formula & space group & system & method & remark & result \\
\hline
V2Pt2S3Se5 & Cm & P substituting for S (site 2 of 3), 1 in 6 & rVV10 & doubtful: it relaxed to a cell whose proportions differ from the given one's by over 8% & DOS near E_F (about ±0.4 eV) 0.452 states/eV per atom; spin polarization P close to the Fermi level 40.37 %; net magnetic moment of the simulation cell (spin only) 2.929 Bohr magnetons; maximum spin magnetic moment on a single atom 0.996 Bohr magnetons \\
NiNb3S6 & P6322 & - & PBEsol & - & DOS near E_F (about ±0.4 eV) 0.549 states/eV per atom; spin polarization P close to the Fermi level 3.04 %; maximum spin magnetic moment on a single atom 0.596 Bohr magnetons \\
Nb2ScB6 & P-31m & - & r2SCAN+SOC & - & DOS near E_F (about ±0.4 eV) 0.218 states/eV per atom \\
Pt2AgS4 & I41/amd & Te substituting for S, 1 in 16 & rev-vdW-DF2 & - & DOS near E_F (about ±0.4 eV) 0.496 states/eV per atom \\
Al3Ga3Y2 & R-3m & neutral Al-on-Ga antisite, supercell of 32 atoms & r²SCAN & - & DOS near E_F (about ±0.4 eV) 0.327 states/eV per atom \\
V3Ag2SbS6 & P31m & - & optB88-vdW+U & - & DOS near E_F (about ±0.4 eV) 0.552 states/eV per atom \\
SnLa4AsS2 & P2/m & Pb substituting for As, on 1 of 4 sublattice sites & LDA & - & DOS near E_F (about ±0.4 eV) 0.355 states/eV per atom \\
W3V2CN4 & P3m1 & neutral missing C atom, supercell of 40 atoms & r2SCAN+SOC & doubtful: the average over energy may be far from the value at the Fermi level itself, and can even change the other way & DOS near E_F (about ±0.4 eV) 0.435 states/eV per atom \\
WC-type tantalum mononitride & - & K substituting for Ta, on 1 of 18 sublattice sites & BEEF-vdW & - & DOS near E_F (about ±0.4 eV) 0.267 states/eV per atom \\
Sn2Pt9Sc & P4/mmm & Bi substituting for Sn, on 1 of 4 sublattice sites & HISS & - & DOS near E_F (about ±0.4 eV) 0.323 states/eV per atom \\
InPd6Mn & P4/mmm & neutral Pd-on-In antisite, supercell of 32 atoms & optB86b-vdW & - & DOS near E_F (about ±0.4 eV) 0.964 states/eV per atom; spin polarization P close to the Fermi level 0.84 %; net magnetic moment of the simulation cell (spin only) 18.3 Bohr magnetons; maximum spin magnetic moment on a single atom 3.850 Bohr magnetons \\
Cu3Fe4LuO12 & Im-3 & Hg substituting for Cu, on 1 of 6 sublattice sites & PBEsol & doubtful: the cells may be in different spin or electronic states, so their differences needn't come from the stated change & DOS near E_F (about ±0.4 eV) 0.620 states/eV per atom; spin polarization P close to the Fermi level -25.68 %; net magnetic moment of the simulation cell (spin only) 17.61 Bohr magnetons; maximum spin magnetic moment on a single atom 1.929 Bohr magnetons \\